Calculated properties

- CrPt5 (Cmmm), (010) surface, 11.7 Å film: HISS (remark: doubtful) work function φ 5.52 eV